r2SCAN meta-GGA gives YMgPb [P4/nmm, #129] a magnetic moment of 0.28 Bohr magnetons per atom.
DFT (PBE) gives Y2PdAu [Fm-3m, #225] a magnetic moment of 0.00 Bohr magnetons per atom.
HSE06+D3 predicts that Ag2HgTeI2 [Cmc21, #36] has a magnetic moment of 0.00 Bohr magnetons per atom.
r2SCAN meta-GGA predicts that NaScAs2O7 [C2] has a magnetic moment of 0.00 Bohr magnetons per atom.
r2SCAN+rVV10 gives CuTe2Br [P21/c, #14] a magnetic moment of 0.00 Bohr magnetons per atom.
r2SCAN meta-GGA gives gamma-gallium(II) selenide a magnetic moment of 0.00 Bohr magnetons per atom.
r2SCAN meta-GGA gives ordered In0.5Al0.5P [Pna21, #33] a magnetic moment of 0.00 Bohr magnetons per atom.
DFT (PBEsol) gives CaPt2Ge2 [P4/nmm] a magnetic moment of 0.00 Bohr magnetons per atom.